Computed values

Compound  Space group  System  Functional  Strain perpendicular to the (11-20) plane [%]
BeZn2STe2  P6_3mc, #186  under biaxial strain of +3% in the (11-20) plane  DFT-HSE06  -1.716